Computed values

layered hexagonal (held flat) Al0.75Sc0.25N with compensating vacancies on 4.17% of the cation sites and compensating vacancies on 4.17% of the N sites, no applied stress, one SQS realization with cell contents Al34Sc12N46 / r²SCAN+rVV10 (remark: not checked against measurements) / total energy relative to the wurtzite structure: 66.5 meV per formula unit
rock-salt Al0.75Sc0.25N co-doped with 2.08 at.% Ca and 2.08 at.% Zr (cation basis), no applied stress, one SQS realization with cell contents Al34Sc12ZrCaN48 / r²SCAN+rVV10 (remark: this method missed its lab check) / total energy relative to the wurtzite structure: 166.4 meV per formula unit